Au2 Cu2 Li1 Zr1 (Imm2, #44) was studied in MS0 (remark: doubtful: the cell and its end members may not have kept one structure), where its mixing enthalpy with respect to F$\bar{4}$3m LiZrCu$_{4}$ and F$\bar{4}$3m LiZrAu$_{4}$ equals -89.48 meV atom⁻¹.